RPBE run on Ag, thin (0001)-oriented layer, ~7 Å thick, outermost Ag replaced by Ni finished: total magnetic moment per atom = 0.4 μB/atom
r2SCAN run on Li2MnCoAs2 (space group P-4m2) finished: total magnetic moment per atom = 0.8 μB/atom
PBE run on Mn2NiCuSb2 (space group P-4m2) finished: total magnetic moment per atom = 1.4 μB/atom
optB88-vdW run on α-Co (space group No. 194) finished: total magnetic moment per atom = 1.5 μB/atom [lab value: saturation moment per atom 1.7 μB (0 K)]